Computed values

## RbSrTiBr6 (Cc)
r2SCAN+U+rVV10 results
nearest neighbours (Ti–Br): 2.58 Å
nearest neighbours (Sr–Br): 3.09 Å
nearest neighbours (Rb–Br): 3.29 Å

## La5Ag5Zn2 (C2/m)
r²SCAN results
field gradient Vzz (Zn): 6.08 ×10²¹ V/m²
field gradient's asymmetry (Zn): 0.04
quadrupole coupling size (Zn): 17.9 MHz
highest NQR line (Zn): 5.38 MHz

## Ca2IrIn8 (P4/mmm)
r²SCAN results
plasma frequency: 4.68 eV
rms Fermi velocity: 7.36 ×10⁵ m/s
resistivity times mean free path: 17.6 ×10⁻¹⁶ Ω m²
lowest plasma frequency: 3.78 eV
highest plasma frequency: 5.07 eV
resistivity times mean free path along best axis: 15.4 ×10⁻¹⁶ Ω m²

## LiGdSn (P63mc)
r²SCAN results
states at the Fermi level: 0.13 per eV per atom

## Ni5GaP (P4/mmm)
r²SCAN results
field gradient Vzz (Ga): -1.07 ×10²¹ V/m²
field gradient's asymmetry (Ga): 0.00
quadrupole coupling size (Ga): 4.43 MHz
highest NQR line (Ga): 2.21 MHz
field gradient Vzz (P): 1.57 ×10²¹ V/m²
field gradient's asymmetry (P): 0.00

## Pb2NbO2(SeO3)2Cl (P21)
r²SCAN results
gap slope with pressure: -25.2 meV/GPa
theoretical gap slope with log volume: 0.84 eV
theoretical least direct gap slope with log volume: 0.91 eV
hydrostatic bulk modulus: 33.2 GPa

## Nb6W (R-3)
r²SCAN results
bulk modulus: 191 GPa

## KMn5Br12 (C2/m)
r2SCAN+U+rVV10 results
mean Bader basin volume (K): 19.6 Å³
mean Bader basin volume (Mn): 12.1 Å³
mean Bader basin volume (Br): 35.4 Å³

## Ca4Zn3Al (R-3m)
r²SCAN results
shear modulus: 23.9 GPa
Young's modulus: 58.9 GPa
Poisson ratio: 0.23
density: 3.21 g/cm³
hydrostatic bulk modulus: 37.0 GPa
universal anisotropy index: 1.6

## VRh5Zn4 (P4/mmm)
r²SCAN results
absorption of a small sphere in water (400 to 700 nm): 14 μm²/μm³
absorption of a small sphere in water (700 to 1350 nm): 5.4 μm²/μm³

## Ti2NbPt9 (P4/mmm)
r²SCAN results
states at the Fermi level per eV per atom of its element (Ti 3d): 1.49
states at the Fermi level per eV per atom of its element (Nb 4d): 2.06
states at the Fermi level per eV per atom of its element (Pt 5d): 0.25

## Ni2Cu3Au4 (C2/m)
r²SCAN results
states at the Fermi level: 0.43 per eV per atom

## BaSr2NbO5 (Immm)
HSE results
theoretical band gap: 0.0 eV

## C20H34N4O8 (P-1)
r2SCAN+rVV10 results
energy of formation: -0.4 eV per atom

## Na2CdCl4 (Pbam)
r2SCAN shifted to the HSE06 gap results
refractive index at 589 nm (along a): 1.72
refractive index at 589 nm (along b): 1.73
refractive index at 589 nm (along c): 1.73

## SrMgAu2Zn (I-4m2)
r²SCAN results
nearest neighbours (Au–Zn): 2.69 Å
nearest neighbours (Mg–Au): 2.69 Å
nearest neighbours (Sr–Au): 3.33 Å